DFT results

optB88-vdW//r²SCAN+rVV10 predicts that the reaction [C2H6N]* + MoO2Cl2 → Cl* + [C2H6N]MoO2Cl at a full inhibitor layer of (dimethylamino)trimethylsilane (bound by SiMe3(NMe2) + F* → C2H6N* + SiC3H9F; 2.5 per nm²) on amorphous HfO2 with 6.7 F per nm² (1.19 nm² cell) (remark: not checked against measurements; one patch of a glass that a learned potential made; the slab has a lower form) has a reaction energy (from the separated reactants to the adsorbed products) of -0.16 eV and a reaction energy (from the separated reactants to the separated products) of -0.55 eV.